Computed values

According to DFT (LDA), the (100) surface of Pt2InAs (Pmn21) (5.5 Å film) has a mean distance to the closest neighbouring atom of 2.508 Å, a film thickness t from the outermost nuclear positions of 3.782 Å and a shortest interatomic distance of 2.443 Å.

At the DFT-PBEsol level, a thin (010)-oriented layer of Si<sub>2</sub>TaTi (ca. 10 Å thick, in the ordered crystal's own setting, outermost Ta sites occupied by Nb) shows a mean distance to the closest neighbouring atom of 2.460 Å, a thickness excluding van der Waals radii of 9.072 Å and a first-neighbor distance from a substitutional site to the film's host atoms of 2.449 Å.

At the DFT-PBEsol level, Al<sub>2</sub>AsIn<sub>3</sub>Sb<sub>4</sub>(11-20) (R3m, no. 160) (4.4 Å thick film) shows a mean distance to the closest neighbouring atom of 2.636 Å, a film thickness t from the outermost nuclear positions of 3.116 Å and a shortest interatomic distance of 2.412 Å.

At the DFT-r2SCAN level, hexagonal AsPd<sub>2</sub>(10-10) (11.6 Å thick film) shows a mean distance to the closest neighbouring atom of 2.479 Å, a film thickness t from the outermost nuclear positions of 9.725 Å and a shortest interatomic distance of 2.404 Å.

According to DFT-PBEsol, B1 HfN(001) (11.2 Å thick film) has a mean distance to the closest neighbouring atom of 2.206 Å, a film thickness t from the outermost nuclear positions of 9.147 Å and a shortest interatomic distance of 2.147 Å.

At the DFT (LDA) level, the (110) surface of MnRhP4 (P2/m) (9.7 Å film) shows a mean distance to the closest neighbouring atom of 2.206 Å, a film thickness t from the outermost nuclear positions of 7.968 Å and a shortest interatomic distance of 2.148 Å.

According to DFT-PBE, ordered Hf<sub>0.6</sub>Zr<sub>0.4</sub>N(100) (C2/m, no. 12) (18.6 Å thick film) has a mean distance to the closest neighbouring atom of 2.200 Å, a film thickness t from the outermost nuclear positions of 17.25 Å and a shortest interatomic distance of 2.034 Å.

At the DFT-r2SCAN level, zinc-blende NSc(110) (5.1 Å thick film) shows a mean distance to the closest neighbouring atom of 2.036 Å, a film thickness t from the outermost nuclear positions of 3.295 Å and a shortest interatomic distance of 2.015 Å.